4H-SiC (P63mc) with As on 2.78% of the C sites (1.3×10²¹ cm⁻³), periodic array of neutral dopants, site beside 4 Si (hexagonal), at the undoped r2SCAN lattice, site symmetry 3m, no spin-orbit coupling by LAK on r2SCAN geometries (remark: not checked against measurements; another form is close in energy, and other methods may prefer it) → electron Fermi energy (E_F − E_c) from the unperturbed host band structure at the same carrier concentration 0.370 eV, electronic density of states at E_F from the undoped band structure, rigidly filled with the same number of conduction electrons 7.9e+21 per eV per cm³
InAs (F-43m) with Se on 1.56% of the As sites (2.8×10²⁰ cm⁻³), periodic array of neutral dopants, at the undoped r2SCAN+rVV10 lattice, no spin-orbit coupling by LAK on r2SCAN geometries (remark: not checked against measurements; the sampled k-points may miss some valleys) → ε_F − ε_c 1.075 eV
Sb-substituted 3C-SiC (F-43m, 0.926% of the Si sublattice, dopant concentration 4.5×10²⁰ cm⁻³), neutral dopants in a periodic supercell, undoped r2SCAN lattice parameters, without SOC by LAK on r2SCAN geometries (remark: not checked against measurements) → Fermi level relative to the conduction band minimum of the undoped host at the same electron concentration with a jellium background 0.296 eV
fluorine-doped P6₃mc ZnO with 2.08% substitution on the oxygen sublattice (8.8×10²⁰ dopant atoms/cm³), neutral dopants in a periodic supercell, undoped r2SCAN lattice parameters, without SOC by TASK on r2SCAN geometries (remark: not checked against measurements) → electron Fermi energy (E_F − E_c) from the unperturbed host band structure at the same carrier concentration 0.979 eV, electronic density of states at E_F from the undoped band structure, rigidly filled with the same number of conduction electrons 1.7e+21 per eV per cm³
rhenium-doped 2H-MoSe2 (P63/mmc) at a doping level of 5.0×10²⁰ atoms/cm³ (3.12% Mo-site substitution), layered bulk, neutral dopants in a periodic supercell, undoped r2SCAN+rVV10 lattice parameters, without SOC by LAK on r2SCAN+rVV10 geometries (remark: not checked against measurements; the sampled k-points may miss some valleys) → Fermi level relative to the conduction band minimum of the undoped host at the same electron concentration with a jellium background 0.109 eV
InP (F-43m) at a substitutional Te doping level of 7.3×10²⁰ cm⁻³ (P-site dopant fraction x = 3.7%), ordered neutral dopants, r2SCAN+rVV10 lattice parameters of the pristine host, spin-orbit coupling neglected by r2SCAN (remark: not checked against measurements; the sampled k-points may miss some valleys) → ε_F − ε_c 0.921 eV
β-Ga2O3 (C2/m) with Sn on 2.5% of the Ga sites (9.5×10²⁰ cm⁻³), periodic array of neutral dopants, site beside 6 O, at the undoped r2SCAN lattice, no spin-orbit coupling by TASK on r2SCAN geometries (remark: not checked against measurements) → electron Fermi energy (E_F − E_c) from the unperturbed host band structure at the same carrier concentration 0.971 eV, electronic density of states at E_F from the undoped band structure, rigidly filled with the same number of conduction electrons 1.8e+21 per eV per cm³
Te-doped Si (Fd-3m, 7.7×10²⁰ cm⁻³, 1.56 at.% substitutional Te), neutral dopants in a periodic supercell, undoped r2SCAN lattice parameters, without SOC by HSE06 on r2SCAN geometries (remark: not checked against measurements) → electron Fermi energy (E_F − E_c) from the unperturbed host band structure at the same carrier concentration 0.358 eV, electronic density of states at E_F from the undoped band structure, rigidly filled with the same number of conduction electrons 7.6e+21 per eV per cm³
bulk GaN (P63mc) in which silicon occupies 2.78% of the gallium positions (impurity density 1.2×10²¹ cm⁻³), neutral dopants in a periodic supercell, undoped r2SCAN lattice parameters, without SOC by HSE06 on r2SCAN geometries (remark: not checked against measurements) → ε_F − ε_c 1.350 eV
Br-doped SnO2 (P42/mnm, 2.08% of O sites substituted, 1.1×10²¹ cm⁻³), periodic array of neutral dopants, at the undoped r2SCAN lattice, site symmetry m, no spin-orbit coupling by TASK on r2SCAN geometries (remark: not checked against measurements; another form is close in energy, and other methods may prefer it) → ε_F − ε_c 1.210 eV
tellurium-doped Si3Ge (P-4m2) with [Te_Ge] = 1.5×10²¹ cm⁻³ (12.5% of that sublattice), chemically ordered alloy, periodic neutral impurities, r2SCAN lattice of the undoped host, spin-orbit coupling neglected by HSE06 on r2SCAN geometries (remark: not checked against measurements; the Fermi level is uncertain; the sampled k-points may miss some valleys) → ε_F − ε_c 0.946 eV
InAs (F-43m) with Se on 6.25% of the As sites (1.1×10²¹ cm⁻³), periodic array of neutral dopants, at the undoped r2SCAN+rVV10 lattice, no spin-orbit coupling by LAK on r2SCAN geometries (remark: not checked against measurements; the sampled k-points may miss some valleys) → ε_F − ε_c 1.308 eV
Ge (Fd-3m) with Sb on 0.781% of the Ge sites (3.4×10²⁰ cm⁻³), periodic array of neutral dopants, at the undoped r2SCAN lattice, no spin-orbit coupling, conduction band edge taken at L by r2SCAN (remark: not checked against measurements; the sampled k-points may miss some valleys) → Fermi level relative to the conduction band minimum of the undoped host at the same electron concentration with a jellium background 0.291 eV
GaN (P63mc) with Sn on 6.25% of the Ga sites (2.7×10²¹ cm⁻³), periodic array of neutral dopants, at the undoped r2SCAN lattice, no spin-orbit coupling by LAK on r2SCAN geometries (remark: not checked against measurements) → Fermi level relative to the conduction band minimum of the undoped host at the same electron concentration with a jellium background 1.865 eV
In2O3 (Ia-3) with F on 4.17% of the O sites (1.9×10²¹ cm⁻³), periodic array of neutral dopants, at the undoped r2SCAN lattice, no spin-orbit coupling by HSE06 on r2SCAN geometries (remark: not checked against measurements) → electron Fermi energy (E_F − E_c) from the unperturbed host band structure at the same carrier concentration 1.708 eV, electronic density of states at E_F from the undoped band structure, rigidly filled with the same number of conduction electrons 2.3e+21 per eV per cm³
Si (Fd-3m) substitutionally doped with 1.5×10²¹ cm⁻³ As (3.12 at.%), neutral dopants in a periodic supercell, undoped r2SCAN lattice parameters, without SOC by LAK on r2SCAN geometries (remark: not checked against measurements) → Fermi level relative to the conduction band minimum of the undoped host at the same electron concentration with a jellium background 0.341 eV
F-43m phase of SiGe with Bi-for-Ge substitution at 6.25% of the Ge positions (doping level 1.5×10²¹ cm⁻³), chemically ordered alloy, periodic neutral impurities, r2SCAN lattice of the undoped host, spin-orbit coupling neglected by TASK on r2SCAN geometries (remark: not checked against measurements) → electron Fermi energy (E_F − E_c) from the unperturbed host band structure at the same carrier concentration 0.369 eV, electronic density of states at E_F from the undoped band structure, rigidly filled with the same number of conduction electrons 6.4e+21 per eV per cm³
InP (F-43m) at a substitutional Sn doping level of 3.1×10²⁰ cm⁻³ (In-site dopant fraction x = 1.56%), ordered neutral dopants, r2SCAN+rVV10 lattice parameters of the pristine host, spin-orbit coupling neglected by r2SCAN (remark: not checked against measurements; the sampled k-points may miss some valleys) → Fermi level relative to the conduction band minimum of the undoped host at the same electron concentration with a jellium background 0.819 eV
Si-substituted In2O3 (Ia-3, 3.12% of In atoms replaced, dopant density 9.5×10²⁰ cm⁻³), neutral impurity under periodic boundary conditions, site surrounded by 6 O, site-symmetry group -3, cell held at the undoped r2SCAN lattice, without spin-orbit coupling by r2SCAN (remark: not checked against measurements; another form is close in energy, and other methods may prefer it) → Fermi level relative to the conduction band minimum of the undoped host at the same electron concentration with a jellium background 1.212 eV
As-doped Ge (Fd-3m, 6.8×10²⁰ cm⁻³, 1.56 at.% substitutional As), regularly spaced neutral dopants, constrained to the pristine r2SCAN cell, no SO coupling, CBM assigned to the L point by TASK on r2SCAN geometries (remark: not checked against measurements; the sampled k-points may miss some valleys) → Fermi level relative to the conduction band minimum of the undoped host at the same electron concentration with a jellium background 0.419 eV
In-site-doped InGaZnO4 (R3m, Ta/(Ta + In) = 6.25 at.%, N_Ta = 7.7×10²⁰ cm⁻³), non-SOC calculation, crystal with distinct Ga and Zn layers, ordered array of charge-neutral dopants, undoped lattice constants from r2SCAN by r2SCAN (remark: not checked against measurements) → electron Fermi energy (E_F − E_c) from the unperturbed host band structure at the same carrier concentration 1.415 eV, electronic density of states at E_F from the undoped band structure, rigidly filled with the same number of conduction electrons 2.2e+21 per eV per cm³
Ge (Fd-3m) substitutionally doped with 1.4×10²¹ cm⁻³ Bi (3.12 at.%), regularly spaced neutral dopants, constrained to the pristine r2SCAN cell, no SO coupling, CBM assigned to the L point by r2SCAN (remark: not checked against measurements) → electron Fermi energy (E_F − E_c) from the unperturbed host band structure at the same carrier concentration 0.530 eV, electronic density of states at E_F from the undoped band structure, rigidly filled with the same number of conduction electrons 7.2e+21 per eV per cm³
Ge (Fd-3m) with P on 1.56% of the Ge sites (6.8×10²⁰ cm⁻³), periodic array of neutral dopants, at the undoped r2SCAN lattice, no spin-orbit coupling, conduction band edge taken at L by HSE06 on r2SCAN geometries (remark: not checked against measurements; the sampled k-points may miss some valleys) → ε_F − ε_c 0.375 eV
InGaZnO4:Al (R3m, 11.1% substitution on the Zn site, [Al] = 1.4×10²¹ cm⁻³), non-SOC calculation, crystal with distinct Ga and Zn layers, ordered array of charge-neutral dopants, undoped lattice constants from r2SCAN by LAK on r2SCAN geometries (remark: not checked against measurements) → Fermi level relative to the conduction band minimum of the undoped host at the same electron concentration with a jellium background 1.312 eV
Cl-doped SnO2 (P42/mnm, 2.08% of O sites substituted, 1.1×10²¹ cm⁻³), neutral dopants in a periodic supercell, undoped r2SCAN lattice parameters, C_2v site symmetry, without SOC by r2SCAN (remark: not checked against measurements; another form is close in energy, and other methods may prefer it) → ε_F − ε_c 1.286 eV
P-doped SnO2 (P42/mnm, 4.17% of Sn sites substituted, 1.1×10²¹ cm⁻³), neutral dopants in a periodic supercell, undoped r2SCAN lattice parameters, without SOC by r2SCAN (remark: not checked against measurements) → Fermi level relative to the conduction band minimum of the undoped host at the same electron concentration with a jellium background 1.297 eV
4H-SiC (P63mc) with N on 1.56% of the C sites (7.6×10²⁰ cm⁻³), periodic array of neutral dopants, site beside 4 Si (quasi-cubic), at the undoped r2SCAN lattice, site symmetry 3m, no spin-orbit coupling by r2SCAN (remark: not checked against measurements; another form is close in energy, and other methods may prefer it) → Fermi level relative to the conduction band minimum of the undoped host at the same electron concentration with a jellium background 0.290 eV
Sb-doped Si3Ge (P-4m2, 2.08% of Si sites substituted, 7.5×10²⁰ cm⁻³), ordered alloy, periodic array of neutral dopants, site beside 2 Si and 2 Ge, at the undoped r2SCAN lattice, site symmetry mm2, no spin-orbit coupling by HSE06 on r2SCAN geometries (remark: not checked against measurements; another form is close in energy, and other methods may prefer it; the sampled k-points may miss some valleys) → ε_F − ε_c 0.402 eV
SnO2 (P42/mnm) with Mo on 2.08% of the Sn sites (5.7×10²⁰ cm⁻³), periodic array of neutral dopants, at the undoped r2SCAN lattice, no spin-orbit coupling by r2SCAN (remark: not checked against measurements; dopant states pin the Fermi level, so the carrier count is an estimate) → electron Fermi energy (E_F − E_c) from the unperturbed host band structure at the same carrier concentration 0.333 eV, electronic density of states at E_F from the undoped band structure, rigidly filled with the same number of conduction electrons 5.1e+20 per eV per cm³
bulk ZnO (P63mc) in which indium occupies 2.78% of the zinc positions (impurity density 1.2×10²¹ cm⁻³), neutral dopants in a periodic supercell, undoped r2SCAN lattice parameters, without SOC by HSE06 on r2SCAN geometries (remark: not checked against measurements) → electron Fermi energy (E_F − E_c) from the unperturbed host band structure at the same carrier concentration 1.175 eV, electronic density of states at E_F from the undoped band structure, rigidly filled with the same number of conduction electrons 1.9e+21 per eV per cm³
rhenium-doped 2H-MoSe2 (P63/mmc) at a doping concentration of 2.0×10²¹ cm⁻³ (12.5% of Mo sites), layered bulk, neutral dopants in a periodic supercell, undoped r2SCAN+rVV10 lattice parameters, without SOC by r2SCAN on r2SCAN+rVV10 geometries (remark: not checked against measurements) → electron Fermi energy (E_F − E_c) from the unperturbed host band structure at the same carrier concentration 0.228 eV, electronic density of states at E_F from the undoped band structure, rigidly filled with the same number of conduction electrons 2e+22 per eV per cm³
monoclinic β-Ga2O3 (C2/m) with 8.33% of the Ga atoms replaced by Nb (3.2×10²¹ cm⁻³), charge-neutral periodic doping, site bonded to 6 oxygen atoms, cell fixed to the undoped r2SCAN lattice, dopant site symmetry m, no spin-orbit interaction by LAK on r2SCAN geometries (remark: not checked against measurements; dopant states pin the Fermi level, so the carrier count is an estimate) → electron Fermi energy (E_F − E_c) from the unperturbed host band structure at the same carrier concentration 0.517 eV, electronic density of states at E_F from the undoped band structure, rigidly filled with the same number of conduction electrons 9.3e+20 per eV per cm³